Computed values

r²SCAN predicts that interstitial H near the interface of Al2O3 on In-terminated InP(001) (1.5 Å into the InP from interface 2, the lower cation-terminated (001) face of InP against Al2O3, bonded to 1 P at charge +1, bonded to 2 In at charge -1) (remark: one site in one model; shallow levels aren't counted) has a defect charge q stable over the whole InP bandgap of 1 e.